r²SCAN+rVV10 gives a surface N atom (bonded to 2 H and Si, and to Si of the adsorbate; donating an H bond to N; level with the adsorbate-free surface's top heavy atom) beside the adsorbed product of the step N-H* + N-Si(SiCl3)Cl2* → (N)2Si(SiCl3)Cl* + HCl (earlier: Si2Cl6 binds at N-H and loses Cl as HCl; SiCl3 = trichlorosilyl) on β-Si3N4(0001) with 6.0 NH2 and 6.0 NH per nm² (coverage 0.67 per nm²) (remark: the product may have lower forms) a shortest bond length N-H of 1.02 Å, a longest bond length N-H of 1.03 Å, a bond length N-Si of 1.78 Å, a bond length N-Si (to the adsorbate) of 2.07 Å and a hydrogen-bond length from H to its acceptor (donated to N) of 1.88 Å.